First-principles data

| Crystal | Space group | System | Functional | Mean NN distance [Å] | Mean distance d_avg of the 12 nearest atoms from the Ru site [Å] |
|---|---|---|---|---|---|
| Ni₂Ru₃ | R3̄m | cell parameters taken from Co₃Ni₂ | r2SCAN meta-GGA | 2.409 | 2.497 |